amorphous SiO2 surface bearing 4.1 OH groups per nm², reaction O-H* + HfCp(NMe2)3 → O-Hf(C5H5)(NMe2)2* + HNMe2 (HfCp(NMe2)3 = (cyclopentadienyl)tris(dimethylamido)hafnium) at a full inhibitor layer of butyltrihydroxysilane (bound by Si(nBu)(OH)3 + H* → SiC4H11O2* + H2O; 2.8 per nm²), surface cell area 1.45 nm²
functional: rev-vdW-DF2//r2SCAN+rVV10
remark: not checked against measurements; one patch of a glass that a learned potential made; the slab has a lower form
energy change of reaction from isolated reactants to adsorbed products: 0.41 eV

amorphous WO3 with an OH density of 4.1 nm⁻², as a model of native W oxide, tetrakis(tert-butoxo)hafnium adsorbed, surface cell area 1.46 nm²
functional: r2SCAN+rVV10
remark: not checked against measurements; one patch of a glass that a learned potential made
molecular E_ads, negative for exothermic adsorption: -1.46 eV

a-InGaZnO4 obtained at a quenching rate of 270 K ps⁻¹, hydroxyl's H at an O vacancy holding two H (charge +2)
functional: LAK on r2SCAN geometries
remark: such values missed their lab check, which had only other elements; a learned potential made the glass; some sites include a lasting rearrangement of the glass
absolute ²H quadrupole coupling constant C_Q, averaged over 8 sites: 0.251 MHz
lowest absolute value of C_Q(²H) across 8 sites: 0.219 MHz
max abs(C_Q) for ²H over 8 sites: 0.267 MHz
site-to-site variation in the absolute ²H quadrupole coupling constant C_Q (1σ, 8 sites): 0.020 MHz

bare ruthenium(0001), reaction HfCp(NMe2)3 → C11H22HfN3* + H* (by C-H scission; HfCp(NMe2)3 = (cyclopentadienyl)tris(dimethylamido)hafnium) at a full inhibitor layer of hexafluoroacetylacetone (enol) (bound by Hhfac → C5HO2F6* + ½ H2; 2.5 per nm²), surface cell area 1.57 nm²
functional: rev-vdW-DF2//r2SCAN+rVV10
remark: not checked against measurements; an unconfirmed saddle; the inhibitors move aside, over an unknown barrier
apparent activation energy relative to the separated reactants: 0.10 eV
activation barrier relative to the adsorbed state: 0.80 eV
ETS(inhibited) − ETS(uninhibited), each at its best site: 2.43 eV

OH-terminated α-Al2O3(0001) with 15.3 bridging OH nm⁻², band of the antisymmetric Si-H stretch of SiH3 bonded to O (2 modes per cell) at the reacting site after the step O-H* + SiH3(NSi2H6) → O-SiH3* + disilazane, 1.4 nm² surface cell
functional: rev-vdW-DF2
remark: not checked against measurements; the product may have lower forms
per-cell infrared absorption intensity for light polarized normal to the surface: 2.4 km/mol

gaseous IrH2, name: iridium dihydride
functional: ωB97M-V//ωB97X-D3(BJ)
remark: not checked against measurements
first vertical ionization energy: 8.82 eV
adiabatic ionization energy (AIE): 8.74 eV
vertical electron affinity: 0.72 eV

clean 2×1-reconstructed Si(001) surface, band of the antisymmetric Si-H stretch of SiH2 bonded to Ge and Si (mixed with the Si-H stretch of SiH2 bonded to Si; one mode per cell) at the reacting site after the step Si2H6(g) → Si2H5* + H* (at the two atoms of one dimer (bare Si and bare Ge)), 2.4 nm² surface cell
functional: rev-vdW-DF2
remark: the product may have lower forms
harmonic frequency: 2139 cm^-1

reaction Mo(cyclo[C(CH2)CHCHCHCHCH])(PhMe)* → Mo(PhMe)* + cyclo[C(CH2)CHCHCHCHCH]* on Mo(110)
functional: harmonic transition-state theory on optB88-vdW//rev-vdW-DF2
remark: the same calculation in rev-vdW-DF2 missed its lab check on barriers; the saddle has no imaginary mode on a rigid slab; the barrier may be far too high, as the path may not begin at the reactant's lowest pose
decadic logarithm of the forward rate coefficient in s⁻¹ at 200 °C: -0.1
decadic logarithm of the forward rate coefficient in s⁻¹ at 300 °C: 2.3
decadic logarithm of the forward rate coefficient in s⁻¹ at 400 °C: 4.0
log10 of the backward rate constant in site⁻¹ s⁻¹ at 300 °C and unit coverages: -3.5

amorphous indium gallium oxide with an atomic In:Ga ratio of 3:1, O atom (bonded to 3 In and 1 Ga; 2.95 Å from the defect) at interstitial H (charge -1; as a hydroxyl; nearest metals In at 2.6 Å, Ga at 2.6 Å, In at 2.8 Å, In at 2.8 Å and In at 3.1 Å)
functional: r²SCAN
remark: such values missed their lab check; a learned potential made the glass; it may ionize in a larger cell; metals trap two of the electrons, and in HSE06 such forms are almost never as stable as charge +1; includes a lasting rearrangement of the glass
oxygen-17 quadrupolar coupling C_Q: 1.10 MHz
asymmetry ηQ of the quadrupole coupling tensor: 0.40

substrate-free HfO2 film with a thickness of 8 cation layers, cut parallel to the (011) plane of the polar Pca21 crystal, bulk P along [001], 1 surface oxygen per face per 37 Å² cell replaced, each by 2 chlorine atoms
functional: r2SCAN+rVV10
remark: not checked against measurements; it may have no barrier to the lower form; only metastable
effective coordination number in cation layer 1, counted from the positively polarized surface: 5.7
effective coordination number in cation layer 2, counted from the positively polarized surface: 6.8
effective coordination number in cation layer 3, counted from the positively polarized surface: 6.4
effective coordination number in cation layer 4, counted from the positively polarized surface: 6.4
effective coordination number in cation layer 5, counted from the positively polarized surface: 6.4
effective coordination number in cation layer 6, counted from the positively polarized surface: 6.3

wurtzite ZnS with Cd on 25% of the cation sites, stress-free, one quasi-random Zn36Cd12S48 cell
functional: LDA
remark: not checked against measurements
unit-cell dimension a: 3.820 angstrom
c-axis lattice constant: 6.263 angstrom

rearranged form of fluorinated β-Ga2O3(010), with terminal F and bridging F, after replacing 0.7 O per nm² by 2 F each, 1.37 nm² supercell
functional: r2SCAN+rVV10
remark: from a provisional projection
initial average ICOHP of the back bonds to fluorine and oxygen left intact by the modification, for surface gallium that binds 1 of the introduced fluorine atoms: -4.69 eV
ICOHP averaged over the intact back bonds from surface Ga carrying 1 added F to its F and O neighbors, after modification: -4.49 eV

bare copper(111), bis(ethylcyclopentadienyl)ruthenium adsorbed on a full inhibitor layer of hexanethiol (bound by HexSH → C6H13S* + ½ H2; 6.1 per nm²), less one molecule per cell,, surface cell area 1.48 nm²
functional: transition-state theory on r2SCAN+rVV10
remark: not checked against measurements; with estimated vibrations
Arrhenius activation energy of molecular desorption at 250 °C: 0.55 eV
log10 of the pre-exponential for desorption of the adsorbed molecule without reaction, in s⁻¹, at 250 °C: 18.2
log10 k_des (k_des in s⁻¹) for desorption of the intact molecule at 150 °C: 11.6
log10 k_des (k_des in s⁻¹) for desorption of the intact molecule at 250 °C: 12.9

isolated neutral N–Nb atom pair, lowest electronic state found, head-on collision, vs. center-of-mass energy
functional: scalar-relativistic Hartree-Fock
remark: not checked against measurements
apsis of the collision at 1000 eV: 0.4184 angstrom
apsis of the collision at 3000 eV: 0.2706 angstrom

adsorbed O adatom on a free-standing single puckered layer of GeS
functional: HSE06
remark: the same atoms are lower as another defect; depends on the cell's size; not checked against measurements
E_form (neutral, from O2 gas): -1.67 eV

a single Al adatom at an A step (with a square microfacet), with Mn in every second site of its edge, of Al(111)
functional: r2SCAN+rVV10
remark: this method missed its lab check on barriers; the search for paths was incomplete; the added element's arrangement is assumed
exchange barrier for interlayer transport down the step, measured from the upper-edge site: 0.034 eV

amorphous Si3N4 with 4.3 NH2 and 4.3 NH per nm², etch step (*N)2(*NH)SiF + H2O(g) → (*N)(*NH)SiF(OH) + *NH (H2O breaking the Si-N back bond (to *N)), at the Si that starts bonded to F at 1.61, N at 1.70, N at 1.78 and N at 1.82 Å, whose 1.82 Å bond breaks, 1.16 nm² cell
functional: HSE06-D3(BJ)//r2SCAN+rVV10
remark: one patch of a glass that a learned potential made; one site of one small amorphous model; the surface is metastable, as it has a lower form
theoretical gap between the highest occupied and lowest unoccupied levels of the thin slab before reaction, including surface states: 4.58 eV
E_HOMO (slab, before reaction, vs. vacuum): -5.38 eV
position of the slab's lowest empty level prior to reaction, with the vacuum level set to zero: -0.80 eV
theoretical transition-state bandgap of the thin slab with surface states: 4.53 eV

bare tungsten(110), reaction [C2H5S]* + Hf(NMe2)4 → NMe2* + [C2H5S]Hf(NMe2)3 (Hf(NMe2)4 = tetrakis(dimethylamido)hafnium) at a full inhibitor layer of diethyl sulfide (bound by Et2S → C2H5S* + C2H5*; 2.7 per nm²), surface cell area 1.48 nm²
functional: rev-vdW-DF2//r2SCAN+rVV10
remark: not checked against measurements
energy change of reaction from isolated reactants to adsorbed products: 1.60 eV
reaction energy from the separated reactants to the separated products: 2.09 eV

β-silicon carbide, Ag-on-C substitution (Ag_C), q = +3, n_def = 1 × 10²⁰ cm⁻³, no scattering by free carriers
functional: PBEsol (partly with r2SCAN force constants) + T-matrix and Boltzmann transport
remark: the same calculation in r2SCAN missed its lab check on dopants that give free carriers; from a small supercell, whose images affect the defect strongly
mean inverse phonon lifetime at 2 THz from the defect mass difference alone: 1.2 ns⁻¹
mean inverse phonon lifetime at 3 THz from the defect mass difference alone: 9.5 ns⁻¹
mean inverse phonon lifetime at 4 THz from the defect mass difference alone: 73 ns⁻¹
mean inverse phonon lifetime at 6 THz from the defect mass difference alone: 250 ns⁻¹
mean inverse phonon lifetime at 8 THz from the defect mass difference alone: 78 ns⁻¹
mean inverse phonon lifetime at 12 THz from the defect mass difference alone: 84 ns⁻¹

TiSi (titanium monosilicide) (space group Pnma, No. 62), H_i migration, highest saddle point on the [010] migration path, H adjacent to 1 Si and 2 Ti
functional: r²SCAN
H Bader charge: -0.71 e
V_Bader(H): 5.1 Å³

process e⁻ + CH2FCHF2 → CHF2CHF⁻ + H (DEA, gas phase, product anion as loosely associated fragments), parent molecule: 1,1,2-trifluoroethane
functional: B2GP-PLYP-D3(BJ)//ωB97X-D3(BJ)
remark: not checked against measurements
thermochemical onset at 0 K: 2.32 eV

SiCl3CH3(ads) → SiCl2CH3(ads) + Cl(ads) on Si-terminated CoSi2(111)
functional: rev-vdW-DF2
Si-Cl bond length in the transition state (breaking bond): 2.33 angstrom
modulus of the imaginary harmonic frequency of the transition structure on a rigid slab: 115 cm^-1
q_ads(TS), net Bader charge: -0.18 e
ΔZPE‡ (forward): -0.02 eV

Pca2₁ HfO2 with 6.25% Ba on cation sites, compensated by vacancies on 3.12% of O sites, (001) film with εxx = εyy = 0% in the film plane, one quasirandom Hf30Ba2O62 supercell, monodomain, index 1 for the long axis, index 3 for the polarization direction relative to fluorite
functional: PBEsol
remark: not checked against measurements
effective thin-film piezoelectric coefficient d33,f (substrate-clamped, along the surface normal): -4.34 pm/V